alpha-quartz silicon dioxide, lead-on-silicon substitution (PbSi), charge +1, spin 1/2, about C1 symmetry, nucleus: Pb with 4 O at 1.97 to 2.21 Å, part of the defect, 2.21 Å from the atom with the most spin | r²SCAN on HSE06 geometries (remark: HSE06, which gave the structure, may spread the hole too far; the isotropic part lacks core polarization) | isotropic ²⁰⁷Pb hyperfine coupling a -107 MHz | axial ²⁰⁷Pb hyperfine coupling b (A∥ = a + 2b) -13.2 MHz
diamond cubic Si in Fd-3m, Ga on Si's site next to In on Si's site, charge -1, spin 1/2, about C3v symmetry, nucleus: Si with 3 Si at 2.34 to 2.35 Å and 1 Ga at 2.37 Å, 2.37 Å from the atom with the most spin, mean of 3 alike | PBEsol on HSE06 geometries (remark: rough, as it's sensitive to the k-mesh; the isotropic part lacks core polarization) | isotropic ²⁹Si hyperfine coupling a -0.38 MHz | axial ²⁹Si hyperfine coupling b (A∥ = a + 2b) -2.50 MHz
gaseous ReCl3⁻, sextet, anion of: rhenium trichloride | ωB97X-D3(BJ) (remark: a ground state's spin is unsure; the ion may have a lower form) | Hirshfeld charge on the Re atom 0.18 e | least positive Hirshfeld charge on one Cl atom -0.44 e | most positive Hirshfeld charge on one Cl atom -0.37 e | Hirshfeld spin population on the Re atom 4.35 | lowest Hirshfeld spin population on one Cl atom 0.20 | highest Hirshfeld spin population on one Cl atom 0.25
interstitial H atom in the vicinity of the a-HfO$_{2}$/a-InGaZn$_{4}$O$_{7}$ interface, host a-HfO$_{2}$, depth from interface 2: 0.7 Å, bonded neighbors: 1 O at q = +1, 1 In and 1 Zn at q = -1 | HISS (remark: one site in one model; one charge is only metastable; its depth differs with its charge; the same calculation in HSE06 missed its lab check) | transition level above valence band of amorphous InGaZn4O7 (+1/-1) 4.09 eV
rutile-structured TiO$_{2}$ with 1 lanthanum substituted for titanium and 1 interstitially incorporated lithium per 8 formula units, most stable arrangement identified, P1 cell fully relaxed at 0 GPa | DD-PBE0 on r²SCAN+rVV10 geometries (remark: not checked against measurements; the rutile cell is partly reconstructed) | calculated band gap 4.4 eV
gas-phase dissociative ionization e⁻ + Co(NMe2)2 → Co(NMe2) + NMe2⁺ + 2 e⁻ | B2GP-PLYP-D3(BJ)//ωB97X-D3(BJ) (remark: not checked against measurements; a ground state's spin is unsure; the ion is taken intact, though it has a lower isomer) | thermochemical threshold energy at 0 K 11.99 eV
C_i at the Σ3 (112)[1$\bar{1}$0] STGB in CsCl-type RhAl, 1 solute atom per 0.87 nm² | DFT-PBEsol (remark: not checked against measurements) | segregation energy from an interstitial site in bulk RhAl (negative if bound) (most stable site) -1.91 eV
gaseous Ru(O2CH)2⁺, quartet, cation of: bis(formato)ruthenium | ωB97X-D3(BJ) | zero-point energy 1.310 eV